Simulation summary

* gaseous Hf(CH2Ph)Cl3, name: (benzyl)trichlorohafnium: ωB97M-V without VV10//ωB97X-D3(BJ) dipole moment μ 3.78 D
* InGaZnO4 (amorphous), O atom (bonded to 1 In and 3 Zn; 2.73 Å from the defect) at interstitial H (charge +1; as a hydroxyl; nearest metals Zn at 2.4 Å, Zn at 2.5 Å, Zn at 2.6 Å, In at 2.7 Å and Zn at 2.9 Å): r²SCAN (remark: not checked against measurements; a learned potential made the glass; includes a lasting rearrangement of the glass; without the cell's charged background, about 0.2 eV higher per unit of positive charge; with the core hole its sign may differ) initial-state ΔBE(O 1s) vs. the O mean in the defect-free film -0.03 eV, change in the atom's initial-state O 1s binding energy on introducing the defect -0.14 eV